Calculated properties

r2SCAN meta-GGA predicts that antisite As on the B sublattice in cubic boron arsenide (charge +2) (remark: such values missed their lab check) has an initial-state As 3d core-level binding energy shift relative to the pristine crystal for an atom 0.0 Å from the defect center of 2.14 eV and an As 3d core-electron binding energy shift ΔCEBE referenced to defect-free bulk (initial-state model, mean of 4 atoms at a distance of 2.4 Å from the defect centre) of 1.55 eV. r2SCAN meta-GGA predicts that the H-C pair (H_{i}–C_{As}) in zinc-blende gallium arsenide (charge 0) (remark: such values missed their lab check; one k-point can split like atoms by about 0.3 eV) has a mean As 3d BE shift vs. defect-free bulk in the initial-state approximation (4 atoms 3.9 Å from the defect centre, lower-valued of 2 groups at this distance) of -0.06 eV, a mean As 3d BE shift vs. defect-free bulk in the initial-state approximation (3 atoms 3.9 Å from the defect centre, higher-valued of 2 groups at this distance) of 0.20 eV and an As 3d core-electron binding energy shift ΔCEBE referenced to defect-free bulk (initial-state model, mean of 3 atoms at a distance of 4.2 Å from the defect centre) of -0.12 eV. r2SCAN meta-GGA gives a Si dopant on a Ga site in CuAu-type GaInAs2 (In and Ga in alternate (001) planes (the real alloy is mostly random), charge +1) (remark: such values missed their lab check; one k-point can split like atoms by about 0.3 eV) an As 3d core-electron binding energy shift ΔCEBE referenced to defect-free bulk (initial-state model, mean of 4 atoms at a distance of 2.4 Å from the defect centre) of 0.52 eV.